Computed values

[PBEsol] Rb2AgF3 (rubidium silver fluoride) (#71): formation energy = -2.03 eV per atom
[HSE06] Li2ScBiTe4 (lithium scandium bismuth telluride) (#10): computed direct gap E_g,dir = 2.079 eV
[r2SCAN-L] ordered Cs1.5K0.5Te (#115): computed direct gap E_g,dir = 2.059 eV
[PBEsol+SOC] Hf-Zr-Co-Sn compound HfZr2Co6Sn3 (#71): DOS within ~0.4 eV of E_F = 0.490 states/eV per atom, maximum atom-resolved spin moment = 1.068 Bohr magnetons, largest magnitude of the atomic orbital moment μ_L = 0.056 Bohr magnetons
[PBE0] Al3B2As5 (Imm2): V/N = 18.8 Å³/atom
[r2SCAN+D3(BJ)] K2NaSbO4 (I-4) (remark: without LO-TO splitting): ω_max(Γ) = 726 cm⁻¹
[r2SCANh] zinc-blende SiGe (F-43m): V/N = 21.2 Å³/atom
[PET-OMAD-S (machine-learned potential)] Ga3B2P3Sb2 (#160), -0.5% biaxial strain in the (0001) plane: lowest zone-center optical phonon frequency (negative if imaginary) = 32.47 cm⁻¹